Simulation summary

Task: estimate the transition-state theory on r2SCAN+rVV10 (no better than guessing on published processes) result for the initial uptake of tricarbonyl(1,3-cyclohexadiene)ruthenium after the inhibitor pyridine (100 Pa; a layer with a one-molecule gap in each cell wherever it stays) on bare TiN(100) vs. a-SiO2, σ(OH) = 4.1 nm⁻² (precursor partial pressure 10 Pa) (remark: this method missed its lab check on sticking probabilities; first steps on ideal surfaces, not a film's selectivity; one patch of a glass that a learned potential made; the limits are for a further step that takes 1 s or no time; the slab has a lower form; this approach missed its lab check on selectivity; uptake on SiO2 may be too low; uptake on TiN(100) may be too low).
Answer: lower limit of log10 of the uptake rate on TiN(100) over that on SiO2 (150 °C) -16.7, lower limit of log10 of the uptake rate on TiN(100) over that on SiO2 (250 °C) -16.1, lower limit of log10 of the uptake rate on TiN(100) over that on SiO2 (350 °C) -15.7, upper limit of log10 of the uptake rate on TiN(100) over that on SiO2 (150 °C) -7.3, upper limit of log10 of the uptake rate on TiN(100) over that on SiO2 (250 °C) -3.7 and upper limit of log10 of the uptake rate on TiN(100) over that on SiO2 (350 °C) -3.5